Simulation summary

Q: What does r2SCAN give for SrAu4Al8Si (P4mm)?
A: The worst-axis ρ_0λ is 48.8 ×10⁻¹⁶ Ω m².

Task: estimate the r2SCAN result for GaPd5Se (P4/mmm).
Answer: worst-axis ρ_0λ 18.3 ×10⁻¹⁶ Ω m²